According to LC-ωPBE-D3(BJ)/SMD//B3LYP-D4, the solution-phase reaction SiHF2(GeH3) + H2O2 → H2O + SiF2(OH)(GeH3) (solvent: water) (undissociated molecules at 1 mol/L in pure water, no explicit solvent) (remark: checked against only a few measurements) has a ΔG_rxn at 25 °C of -452.8 kJ/mol.

According to r²SCAN on r²SCAN+rVV10 geometries, a free-standing (101) slab of polar orthorhombic (Pca21) ZrO2 with 8 cation layers (polar axis c, with 1 × (O²⁻ added on the positive face and O²⁻ taken off on the negative face) per 37 Å² cell) (remark: not checked against measurements; includes the effect of the field from its faces' net charge) has a surface excess energy per unit area relative to the parent crystal, averaged over both sides of 1.759 J m-2, an energy measured from that of the bulk P21/c monoclinic structure of 558.8 meV per cation and a total-energy difference from the pristine slab per charge pair introduced at the surfaces (negative = stabilizing) of -0.659 eV.

According to PBEsol on r²SCAN+rVV10 geometries, a short-circuited Mo(110)/Hf0.5Zr0.5O2(001)/Mo(110) capacitor with a polar Pca2_1 film (8 cation planes thick, ordered alloy, bcc Mo strained to fit the film, abrupt single-domain model, polarization counted from cubic fluorite, with 1/2 O removed and 1/2 F added for each outermost cation at its top interface, polarized away from the top interface) (remark: not checked against measurements) has an out-of-plane internal field E_int in the film (positive if parallel to the polarization) of -0.6 MV/cm.

According to RPBE on r²SCAN geometries, P on Ti's site in amorphous TiN (mean over sites) (remark: not checked against measurements; a learned potential made the glass) has a substitution energy relative to bulk P and bulk Ti of 3.59 eV.

At the LAK on r²SCAN geometries level, a Zn atom (bonded to 4 O at 1.92 to 2.03 Å) in amorphous indium gallium zinc oxide with an atomic ratio of In:Ga:Zn = 3:1:1 (defect-free, quenched sample 1) (remark: such values missed their lab check; a learned potential made the glass) shows a nuclear quadrupole coupling constant C_Q of ⁶⁷Zn of 14.5 MHz.

According to DFT-LDA, a rutile cell of 16 TiO2 formula units with 2 Ti replaced with Al and 1 O atom removed (one quasi-random cell, stress-free, space group Cm, the ideal rutile cell's axes a ≤ b, single domain at 0 K and fixed strain) (remark: the same calculation in r2SCAN+rVV10 missed its lab check; the cell is polar, so this may be a frozen ferroelectric's response; undoped rutile TiO2 comes out much too soft) has an effective dielectric constant along the c axis over a ±1 MV/cm field range of 139, a field-induced polarization at 1 MV/cm along c (stiffer field polarity) of 11.59 μC/cm2, a stored energy density U for a 1 MV/cm field in the less polarizable sense of the c axis of 5.39 J/cm³, an induced dipole moment per unit volume at 1 MV/cm along +c or −c, whichever is dielectrically softer of 12.92 μC/cm2 and an ESD at 1 MV/cm (along c, softer polarity) of 6.15 J/cm³.

According to HSE, substitutional Mg on the Dy site in cubic Dy2O3 (on the 8a site with 6 O neighbours at a mean 2.28 Å) has a nearest-neighbor Mg-O distance (charge state -1) of 2.21 Å and a Mg dopant offset from the lattice site at q = -1 of 0.02 Å.

According to LAK on r²SCAN geometries, a Zn atom (bonded to 4 O; 3.49 Å from the defect) at interstitial H (charge +1; as a hydroxyl; nearest metals Zn at 2.5 Å, Zn at 2.5 Å, In at 2.7 Å, Zn at 2.7 Å and In at 3.0 Å) in amorphous In-Ga-Zn oxide (In:Ga:Zn = 2:1:3) (remark: such values missed their lab check; a learned potential made the glass) has a nuclear quadrupole coupling constant C_Q of ⁶⁷Zn of -10.8 MHz.

According to r²SCAN+rVV10, the polar Pca2₁ phase of Hf0.5Zr0.5O2 with 6.25 cat.% Ge ((001) film at +1% biaxial strain, one quasi-random Hf15Zr15Ge2O64 cell, single domain, axis 1 the long one and 3 along the polarization as counted from fluorite) (remark: not checked against measurements) has an effective piezoelectric coefficient d33,f of a clamped film along the film normal of -5.61 pm/V.

At the r²SCAN+rVV10 level, the etch step NF3(g) → F (on 1 Si) + NF2 (on 1 Si) (NF3 breaking its N-F bond) on clean Si(100)-p(2×2) with buckled dimers (1.18 nm² cell) shows a change in zero-point energy from the adsorbed state to the transition state of -0.04 eV, a difference in zero-point vibrational energy between the transition state and the separated reactants of -0.01 eV, a ZPE correction to the adsorption energy before reaction of 0.03 eV and a ZPE(product) − ZPE(separated reactants) of 0.01 eV.

According to scalar-relativistic PBE0, a pair of neutral H and S atoms in vacuum (lowest electronic state found, relative to the separate atoms) (remark: not checked against measurements) has an interatomic potential energy U(r) at r = 0.05 Å of 3331.5 eV, an interatomic potential energy U(r) at r = 0.07 Å of 2141.2 eV, an interatomic potential energy U(r) at r = 0.1 Å of 1286.6 eV, an interatomic potential energy U(r) at r = 0.125 Å of 908.9 eV, an interatomic potential energy U(r) at r = 0.15 Å of 672.0 eV and an interatomic potential energy U(r) at r = 0.2 Å of 405.4 eV.

At the RPBE level, the asymmetric 25.3° tilt grain boundary about [0001], (1 -1 0 0)/(7 -4 -3 0) in hcp Ru (remark: not checked against measurements) shows a grain-boundary energy γGB of 1.88 J m-2.

At the RPBE//r²SCAN+rVV10 level, the reaction 1/2 F2(g) → F(surface) on F-adsorbed Ir(111) (θ = 5.2 F/nm², initially adsorbate-free surface) (0.76 nm² cell) (remark: r2SCAN+rVV10 missed its lab check) shows an average reaction energy from zero to this coverage of -2.12 eV and a mean ΔE_rxn from 3.9 nm⁻² up to this coverage of -2.07 eV.

According to DD-PBE0 on HSE06 geometries, substitutional Rh on the Ga site in InGaZnO4 in P2/m, #10 (Ga and Zn ordered in rows, charge +1, spin 1/2, about Cs symmetry, nucleus: Ga with 4 O at 1.88 to 1.91 Å, 3.15 Å from the atom with the most spin) has a Voronoi atomic spin population ρ of -0.001 electrons.

According to HSE, substitutional Fe on the Ti site in anatase TiO2 in I41/amd, #141 (charge -1, spin 5/2, about D2d symmetry, nucleus: Fe with 6 O at 1.98 to 2.04 Å, part of the defect and with the most spin) (remark: transition-metal guests' couplings missed their lab check; the orbital term is left out, and may be large) has a principal value of A(⁵⁷Fe) closest to zero of -20.9 MHz, a principal component of the ⁵⁷Fe hyperfine tensor (second largest in magnitude) of -20.9 MHz, a largest-magnitude principal value of the ⁵⁷Fe hyperfine tensor of -21.0 MHz and a core-electron contribution to the iron-57 contact hyperfine constant of -29.8 MHz.

According to HISS, an N-Ga3 dangling bond near the polar GaN/Si3N4 interfaces (1.0 Å into the GaN from interface 2, the N face, (000-1), of GaN against Si3N4, total charge +1, reaction: N-H + H on an anion → bare N + H2) (remark: one path at one site in one model; the bonds that change differ from those named; the end was held apart, and is no minimum; the H2 is bound to the site; the path dips below its start; a lower spin state wasn't relaxed; not checked against measurements) has an energy difference between final and initial states, E_f − Ei of 5.05 eV.

At the scalar-relativistic r²SCAN level, a pair of neutral F and La atoms in vacuum (lowest electronic state found, spin-unrestricted) shows an excess of α over β electrons at an interatomic distance of 0.6 Å of 2, an excess of α over β electrons at an interatomic distance of 1 Å of 2 and an excess of α over β electrons at an interatomic distance of 1.1 Å of 2.

According to DFT-LDA, polar orthorhombic (Pca21) Hf0.5Zr0.5O2 with Al on 12.5% of the cation sites and Nb on 12.5% of the cation sites (stress-free, one quasi-random Hf12Zr12Al4Nb4O64 cell, single domain, axis 1 the long one and 3 along the polarization as counted from fluorite) (remark: not checked against measurements) has an elastic modulus C44 of 69 GPa, an elastic modulus C55 of 65 GPa and an elastic modulus C66 of 107 GPa.

At the r²SCAN ΔSCF on r²SCAN+rVV10 geometries level, an N atom (in F4H2MoN; bonded to 2 H and Mo) of the adsorbed product of the step N-MoF5* + NH3 → N-MoF4(NH2)* + HF (earlier: MoF6 binds at N-H and loses F as HF) on β-Si3N4(0001) with 6.0 NH2 and 6.0 NH per nm² (coverage 0.67 per nm²) (remark: not checked against measurements; the product may have lower forms) shows a N 1s initial-state shift vs. N bound to 3 H in NH3(g) of -0.49 eV.

According to DD-RSH-CAM, substitutional As on the N site in wurtzite GaN in P63mc, #186 has a ZPL energy for electron capture by the +1 charge state of 2.65 eV, an E_rel (e⁻ capture at q = +1) of 0.51 eV, a mean phonon energy Eph for capture of an electron by the +1 charge state of 61 meV, a Huang–Rhys factor (lower bound) for electron capture in the +1 charge state of 8.4, a classical barrier height Eb for radiationless electron capture at defect charge +1 of 2.24 eV and an emission maximum assuming radiative electron capture by a center of charge +1 of 2.14 eV.

According to scalar-relativistic r²SCAN, an isolated pair of neutral Nb and Pd atoms (lowest electronic state found, relative to the separate atoms) (remark: not checked against measurements) has an interatomic potential energy U(r) at r = 2.2 Å of -2.630 eV.

At the ωB97X-D3(BJ) level, gaseous WF3 (name: tungsten trifluoride) (remark: a ground state's spin is unsure) shows a W partial atomic charge (Hirshfeld) of 0.69 e, a Hirshfeld charge on each F atom of -0.23 e, an integrated spin density on the W atom (Hirshfeld partitioning) of 2.73 and an unpaired spin population on each fluorine from Hirshfeld analysis of 0.09.

According to scalar-relativistic PBE0, a pair of neutral F and Re atoms in vacuum (lowest electronic state found, relative to the separate atoms) (remark: not checked against measurements; lacks spin-orbit coupling, which matters here) has an interatomic potential energy U(r) at r = 0.8 Å of 165.5 eV, an interatomic potential energy U(r) at r = 0.9 Å of 95.63 eV, an interatomic potential energy U(r) at r = 1 Å of 55.53 eV, an interatomic potential energy U(r) at r = 1.1 Å of 31.52 eV, an interatomic potential energy U(r) at r = 1.2 Å of 16.94 eV and an interatomic potential energy U(r) at r = 1.3 Å of 8.221 eV.

At the LDA + Landauer transport level, the Σ3 (552)/(112)[1-10] asymmetric tilt grain boundary in CsCl-type RuAl (remark: the same calculation in r2SCAN missed its lab check on pure metals' clean boundaries; its magnetic state is unsure) shows a RA product of 1.51 fΩ m², an average probability that an electron coming from the (552) grain is reflected of 67.5 %, an average probability that an electron coming from the (112) grain is reflected of 67.3 % and a Landauer conductance per unit cross-sectional area of 0.4472 ×10¹⁵ S/m².

At the r²SCAN level, substitutional C on the O site in monoclinic HfO2 (on the O site with 3 Hf neighbours at a mean 2.08 Å, net spin 1 μB at charge +3 and 0 μB at charge +2) (remark: it has rearranged away from the named sites; one charge is never the lowest (negative U); the spin is unsure; the host also self-traps holes; such values missed their lab check) shows a free-to-bound emission linewidth at 0 K (hole capture in charge state +2) of 0.55 eV.

According to LAK, La2Ru3Ge5 in Ibam, #72 (r2SCAN structure, axes c < a < b) has a Fermi velocity averaged over the Fermi surface of 3.69 ×10⁵ m/s.

According to HISS, oxygen vacancy near the a-SiO2/a-InGaZnO4 interface (model 2) (5.2 Å into the amorphous InGaZnO4 from interface 1, at a site bonded to 1 Ga + 1 In + 2 Zn, Fermi level at the VBM of amorphous InGaZnO4, against O2 molecules) (remark: one site in one model; a nearby site is lower; a lower state of another sort isn't counted; not converged with the cell's size; a lower structure may be missing; not checked against measurements) has an E_form(q = +2) of -2.39 eV.

According to CCSD(T)//ωB97X-D3(BJ), the gas-phase dissociative ionization e⁻ + EtSH → C2H5⁺ + SH + 2 e⁻ (parent molecule: ethanethiol) (remark: not checked against measurements) has a thermochemical threshold Eth(0 K) of 11.19 eV.

At the r²SCAN level, Ga-substituted polar orthorhombic Hf0.5Zr0.5O2 with Ga on 6.25% of cation sites and 1.56% of the O sites vacant to compensate it ((001) film at -3% biaxial strain, one quasi-random Hf15Zr15Ga2O63 cell, uniform polarization reversal through the tetragonal structure) (remark: the same calculation in r2SCAN+rVV10 missed its lab check; real films switch at far lower fields) shows a theoretical intrinsic coercivity from the steepest slope of the polarization-reversal path, forward of 10.8 MV/cm and a homogeneous-switching coercive field from the path's steepest slope, backward of 9.2 MV/cm.

According to RPBE + harmonic transition-state theory on rescaled rev-vdW-DF2 geometries and vibrations, inward diffusion of O at the Al-terminated Al3Ti(110) surface (1.4 O atoms/nm², from its most stable site on the surface to that up to 2.15 Å deep) (remark: not checked against measurements) has a rate constant at 200 °C expressed as log₁₀(k/s⁻¹) of -7.0, a rate constant at 300 °C expressed as log₁₀(k/s⁻¹) of -3.5 and a rate constant at 400 °C expressed as log₁₀(k/s⁻¹) of -1.1.

At the RPBE//rev-vdW-DF2 level, surface decomposition of CH2NH2* to CH2NH* + H* on the Si termination of Mo3Si(110) shows a transition-state energy relative to the adsorbed reactant of 1.39 eV.

At the optB88-vdW//r²SCAN+rVV10 level, bis(dimethylamino)dimethylsilane adsorbed on bare C54-TiSi2(001) (1.57 nm² cell) (remark: not checked against measurements; the slab has a lower form) shows a non-dissociative adsorption energy (negative if bound) of -1.32 eV.